Compound; Method; Remark; Result
face-centered cubic Pt (111) grown on hexagonal AlN (10-10), coincidence cell 2; r²SCAN+rVV10; this method failed a lab check: work of separation; work of separation 2.51 J/m²
Fm-3m Ca(111) on P63/mmc NbSe2(0001); r²SCAN+rVV10; -; "work of separation 2.35 J/m²; shortest distance across 2.80 Å; contact potential -2.66 eV"
hexagonal C (0001) grown on rhombohedral Bi (0001); r²SCAN+rVV10; -; "work of separation 0.273 J/m²; shortest distance across 3.52 Å; contact potential 0.394 eV"
face-centered cubic Pt (111) grown on wolframite-type ZnWO4 (010); r²SCAN+rVV10; this method failed a lab check: work of separation; work of separation 0.844 J/m²